Calculated properties

VTaO₄ (010) in No. 14, film thickness 7.0 Å | hybrid DFT (HSE06) | electron affinity 4.4 eV
thortveitite-type scandium disilicate, Ru_Si, on 1 of 8 sublattice sites | DD-r2SCANH | computed widest gap near the Fermi level 4.546 eV | computed gap between filled and empty levels 4.546 eV
Ir₈Co (100) in No. 139, film thickness 8.0 Å | hybrid DFT (HSE06) (remark: doubtful) | work function 4.7 eV
Sr₂AuBiO₆ in No. 12, Y_Sr, on 1 of 10 sublattice sites | DFT (r2SCAN) | substitution energy -1.5 eV
Ti₃Se₂ in No. 139, ultrathin sheet, 1-layer | r2SCAN+D3(BJ) | work function 4.3 eV
YCoBN in No. 129, Yᵢ (q = 0), pure-element reservoirs, 32-atom supercell | DFT (r2SCAN) | formation energy 9.0 eV
NiPtSi₄ in No. 123 | DFT (r2SCAN) | density of states within about 0.4 eV of the Fermi level 0.257 states/eV per atom | energy of mixing from NiSi2 and PtSi2 in the Fm-3m structure 29.45 meV/atom
Co3Ni2Ag in P-6m2, (11-20) surface, 7.6 Å film | BEEF-vdW | magnetic moment 1.1 μB per atom
VFePtPd (100) in No. 119, film thickness 7.5 Å | DFT (r2SCAN) (remark: doubtful) | mean distance to the nearest neighbour 2.560 Å | distance between the film's outermost nuclei 5.844 Å | shortest distance between two atoms 2.477 Å
MgNi₃ in No. 115 | EAM (force field) | bulk modulus 132 GPa
BaCaSb (100) in No. 129, film thickness 7.4 Å | DFT (r2SCAN) | density of states within about 0.2 eV of the Fermi level 0.998 states/eV per atom
HgCoC4N4S4 in C2, neutral H interstitial, 28-atom cell | HISS | computed widest gap near the Fermi level 2.315 eV | computed gap between filled and empty levels 2.315 eV | net spin moment of the cell 5 μB | largest spin moment on one atom 2.581 μB
Pt8PdAl2 in C2/m, (001) surface, 11.9 Å film | r2SCAN+SOC | surface energy 1.9 J/m²
Cs₂NiCl₅ (100) in No. 107, film thickness 18.0 Å | hybrid DFT (HSE06) | magnetic moment 0.1 μB per atom
FeRh₄Si₂ (0001) in No. 166, film thickness 19.9 Å | SOGGA (remark: doubtful: it includes the strain energy of another functional's geometry) | surface energy 2.1 J/m²
BaLaSiGe in No. 36 | TPSS | density of states within about 0.4 eV of the Fermi level 0.677 states/eV per atom
AgF₃ (silver trifluoride) in No. 204, O_F, on 1 of 24 sublattice sites | DFT (r2SCAN) | substitution energy 3.1 eV
Zr₆ZnBiSb in No. 174 | WC (remark: doubtful: it includes the strain energy of another functional's geometry) | energy of mixing from Zr6ZnSb2 and Zr6ZnBi2 in the P-62m structure 0.033 meV/atom
SiSbSe₃, V_Se (q = 0) in a sheet, supercell of 30 atoms | hybrid DFT (HSE06) | computed widest gap near the Fermi level 1.296 eV | computed gap between filled and empty levels 1.296 eV
Y₈SnSb₃Te₄ in No. 166 | hybrid DFT (HSE06) | elastic constant C33 93.41 GPa | elastic constant C44 52.80 GPa | Poisson's ratio (Hill average) 0.248
SrMg2Ir4Si4 in I-42m, neutral Mg vacancy, 33-atom cell, from the pure elements | mBEEF (remark: doubtful: it includes the strain energy of another functional's geometry) | formation energy 2.1 eV
LaThPt₄Si₄ in No. 12, Ga_Si (site 2 of 2), on 1 of 12 sublattice sites | DFT (r2SCAN) | density of states within about 0.4 eV of the Fermi level 0.468 states/eV per atom
Li₃SrTa₄O₁₂ in No. 204 | hybrid DFT (HSE06) | density of states within about 0.4 eV of the Fermi level 0.124 states/eV per atom
ScGe₂Sb₃Te₈ in No. 8, ultrathin sheet, 1-layer | r2SCAN+rVV10 | mean distance to the nearest neighbour 2.917 Å | height between the outermost atoms 10.84 Å | lattice constant a 4.180 Å | lattice constant b 7.267 Å
Zr₂VS₄Te₂, Cl_Te (next to 2 V and 1 Zr) in a sheet, on 1 of 6 sublattice sites | DFT (PBEsol) (remark: doubtful) | work function 5.3 eV
La2PdNiCu in P21/m, (010) surface, 14.5 Å film | hybrid DFT (HSE06) | density of states within about 0.2 eV of the Fermi level 0.544 states/eV per atom
Ta₃W₂Mo₃ in No. 166, Bᵢ (q = 0), supercell of 32 atoms | DFT (r2SCAN) | density of states within about 0.4 eV of the Fermi level 0.515 states/eV per atom
LaAu₂ZnGa in No. 22 | DFT (PBEsol) | volume 20 Å³ per atom
Co₃Ga₂Ge₂ in No. 71, Rh_Co (8-fold site), Rh doping level: 6.67% | DFT (PBEsol) | lattice constant a 3.904 Å | lattice constant b 4.042 Å | lattice constant c 11.55 Å | mean distance from the doped site to its 8 nearest neighbours 2.485 Å | change in volume per atom 1.586 %
CaGeO₃ (calcium metagermanate) in No. 15, (001) slab, film thickness 5.4 Å | rigid-ion Morse (force field) | surface energy 1.2 J/m²
Nb₂AgF₁₂, ultrathin sheet | MS1 | computed widest gap near the Fermi level 3.672 eV | computed gap between filled and empty levels 0.000 eV
NbIrNi₄ in No. 216, V_Ni (q = 0), supercell of 24 atoms | DFT (PBEsol) | mean outward shift of the defect site's first shell of neighbours -0.100 Å | largest shift of a host atom 0.117 Å